- MgO, vacancy-hydrogen pair (v_O–Hᵢ), charge +1, atom: Mg with 5 O at 2.02 to 2.08 Å, 2.2 Å from the defect: PBEsol ΔSCF on r²SCAN geometries (remark: such values missed their lab check, which had only other elements; the H fills the vacancy; the frozen core may make Mg's shifts 10 to 20% too large) core-level Mg 2p binding-energy shift (relative to the perfect crystal) 0.57 eV